Formula & Space group & System & Method & Remark & Result & experiment \\
\hline
GaAl3AsSb3 & P3m1 & - & r2SCAN meta-GGA & - & average volume per atom 27.9 Å³/atom & - \\
La3Pd2Ge4 & C2/m & - & r2SCAN meta-GGA & - & min. La–1NN distance 3.240 angstrom; first-shell La bond distance (max.) 3.367 angstrom & - \\
Ca$_{2}$Ni$_{4}$AgSb$_{3}$ & No. 115 & - & r2SCAN meta-GGA & - & near-Fermi-level density of states (DOS, window half-width ≈ 0.2 eV) 0.506 states/eV per atom & - \\
KNa2YCl6 & R3 & - & DFT (PBEsol) & - & compression modulus 20 GPa & - \\
Fe$_{3}$Co$_{4}$Pt$_{3}$ & No. 156 & - & r2SCAN meta-GGA & - & enthalpy of formation -0.01 eV per atom & - \\
NbAl3CN3 & P3m1 & - & HSE06 hybrid DFT & - & computed band-gap energy 0.00 eV & - \\
Hf4Pd2AgAu5 & I4mm & I4mm order with 10% unlike pairs & vdW-DF & doubtful: it includes the strain energy of another functional's geometry & enthalpy of formation -0.54 eV per atom & - \\
LaLu$_{2}$TaO$_{7}$ & No. 63 & - & MACE-MPA-0 (machine-learned potential) & - & enthalpy of formation -3.64 eV per atom & - \\
SrO & P63/mmc & -1% biaxial strain in the (11-20) plane & HSE06 hybrid DFT & - & computed band-gap energy 4.49 eV & unstrained SrO (rock-salt, Fm-3m): band gap 5.9 eV \\
Cr$_{5}$Ir & No. 123 & on the lattice of Co5Ir & r2SCAN meta-GGA & - & average nearest-neighbour interatomic distance 2.471 angstrom; average nearest-neighbor distance at the 12-coordinate Cr site 2.528 angstrom & - \\
AgCuHgGeTe$_{4}$ & No. 1 & - & r2SCAN meta-GGA & - & near-Fermi-level density of states (DOS, window half-width ≈ 0.4 eV) 0.246 states/eV per atom & - \\
LaCrO3 & R-3c & +3% biaxial strain in the (10-10) plane, other dimensions held & mBJ & - & computed band-gap energy 3.08 eV & unstrained LaCrO3 (orthorhombic, Pnma): optical gap 3.4 eV (optical measurement) \\
Cr3W6Re2 & C2/m & - & PET-OMat-S (machine-learned potential) & - & lowest zone-centre optic mode frequency (negative when imaginary) 55.83 cm^-1 & - \\
Cu$_{2}$SrSnSe$_{4}$ & No. 121 & at 2 GPa & r2SCAN meta-GGA & - & volume change -5.267 % & - \\
Ag4CuNiSn2 & Pm & +1% uniaxial strain along [100] & LAK & - & computed band-gap energy 0.00 eV & - \\
BaAl$_{2}$SnO$_{6}$ & No. 123 & - & SevenNet-0 (machine-learned potential) & - & shear modulus (VRH average) 29.20 GPa; polycrystalline Young's modulus (Hill) 82.88 GPa; second-order elastic constant C$_{11}$ 187.1 GPa; second-order elastic constant C$_{12}$ 185.0 GPa; second-order elastic constant C$_{13}$ 128.7 GPa; second-order elastic constant C$_{33}$ 282.8 GPa & - \\